Calculated properties

| compound | case | method | remark | result |
|---|---|---|---|---|
| amorphous In-Ga-Zn oxide (In:Ga:Zn = 1:4:1) | O atom (bonded to 3 Ga; 2.72 Å from the defect) at interstitial H (charge -1; as H on metal; nearest metals Ga at 1.6 Å, Ga at 1.8 Å, Zn at 2.8 Å, Ga at 3.1 Å and In at 3.2 Å) | HSE06 on r2SCAN geometries | such values missed their lab check; a learned potential made the glass; usually not the lowest form at this charge | ¹⁷O quadrupole coupling constant (C_Q) 4.57 MHz |
| amorphous InGaO_x (In/Ga = 2/1) | O atom (bonded to 2 In and 1 Ga; 2.58 Å from the defect) at interstitial H (charge +1; as a hydroxyl; nearest metals In at 2.5 Å, In at 2.6 Å, In at 2.7 Å, In at 2.7 Å and Ga at 3.2 Å) | HSE06 on r2SCAN geometries | such values missed their lab check; a learned potential made the glass | ¹⁷O quadrupole coupling constant (C_Q) 4.53 MHz |
| amorphous GaZnO_x (Ga/Zn = 1/1) | O atom (bonded to 1 Ga and 2 Zn; 2.60 Å from the defect) at interstitial H (charge -1; as a hydroxyl; nearest metals Zn at 2.4 Å, Zn at 2.5 Å, Ga at 2.6 Å, Ga at 2.7 Å and Zn at 2.7 Å) | LAK on r2SCAN geometries | such values missed their lab check; a learned potential made the glass; metals trap two of the electrons; includes a lasting rearrangement of the glass; the sign means little, as η is near 1 | ¹⁷O quadrupole coupling constant (C_Q) -3.90 MHz |
| amorphous InGaZnO₄ (a-InGaZnO₄) | O atom (bonded to 2 In, 1 Ga and 1 Zn; 2.57 Å from the defect) at an O vacancy with one H 2.7 Å away (charge -1; as H on metal; the missing O was bonded to 1 In and 2 Zn; the metals nearest to the vacant site are Zn at 1.2 Å, Zn at 1.8 Å, In at 2.3 Å, Ga at 2.9 Å and Ga at 2.9 Å) | HSE06 on r2SCAN geometries | such values missed their lab check; a learned potential made the glass; metals trap two of the electrons, and in HSE06 such forms are almost never as stable as charge +1 | ¹⁷O quadrupole coupling constant (C_Q) -2.47 MHz |
| amorphous Ga₂O₃ (a-Ga₂O₃) | O atom (bonded to 3 Ga at 1.85 to 1.90 Å), quenched structure 6, no defects | r2SCAN | such values missed their lab check; a learned potential made the glass | ¹⁷O quadrupole coupling constant (C_Q) 5.40 MHz; quadrupolar asymmetry parameter η_Q 0.34 |
| amorphous In2O3 | O atom (bonded to 4 In; 3.92 Å from the defect) at an O vacancy holding two H (charge +2; as one H on metal and a hydroxyl; the missing O was bonded to 4 In; nearest metals In at 2.1 Å, In at 2.1 Å, In at 2.4 Å, In at 2.6 Å and In at 3.5 Å) | HSE06 on r2SCAN geometries | such values missed their lab check; a learned potential made the glass | ¹⁷O quadrupole coupling constant (C_Q) -1.85 MHz |
| amorphous InGaO_x (In/Ga = 1/5) | O atom (bonded to 3 Ga at 1.82 to 1.93 Å), quenched structure 8, no defects | r2SCAN | such values missed their lab check; a learned potential made the glass | ¹⁷O quadrupole coupling constant (C_Q) 5.62 MHz; quadrupolar asymmetry parameter η_Q 0.41 |
| amorphous In-Ga-Zn oxide (In:Ga:Zn = 5:1:3) | O atom (bonded to 3 In and 1 Zn; 3.33 Å from the defect) at an O vacancy (charge +2; the missing O was bonded to 2 In and 2 Zn; nearest metals In at 2.1 Å, Zn at 2.4 Å, In at 2.6 Å, Zn at 2.8 Å and Zn at 2.8 Å) | r2SCAN | such values missed their lab check; a learned potential made the glass; includes a lasting rearrangement of the glass | ¹⁷O quadrupole coupling constant (C_Q) -1.88 MHz; quadrupolar asymmetry parameter η_Q 0.57 |
| non-crystalline In–Ga–Zn oxide with [In]:[Ga]:[Zn] = 10:1:1 | O atom (bonded to 3 In at 2.02 to 2.05 Å), quenched structure 7, no defects | HSE06 on r2SCAN geometries | such values missed their lab check; a learned potential made the glass | ¹⁷O quadrupole coupling constant (C_Q) 3.83 MHz |
| amorphous InZnO_x (In/Zn = 2/1) | O atom (bonded to 4 In at 2.09 to 2.27 Å), quenched structure 4, no defects | r2SCAN | such values missed their lab check; a learned potential made the glass | ¹⁷O quadrupole coupling constant (C_Q) -2.56 MHz; quadrupolar asymmetry parameter η_Q 0.50 |
| amorphous Ga-Zn oxide (Ga:Zn = 5:1) | O atom (bonded to 2 Ga and 2 Zn; 3.52 Å from the defect) at interstitial H (charge -1; as a hydroxyl; nearest metals Ga at 2.4 Å, Ga at 2.5 Å, Ga at 2.6 Å, Ga at 2.6 Å and Ga at 2.9 Å) | LAK on r2SCAN geometries | such values missed their lab check; a learned potential made the glass; metals trap two of the electrons; includes a lasting rearrangement of the glass | ¹⁷O quadrupole coupling constant (C_Q) 2.51 MHz |
| amorphous InZnO_x (In/Zn = 1/2) | O atom (bonded to 4 Zn at 1.92 to 1.99 Å), quenched structure 5, no defects | HSE06 on r2SCAN geometries | such values missed their lab check; a learned potential made the glass | ¹⁷O quadrupole coupling constant (C_Q) -2.44 MHz |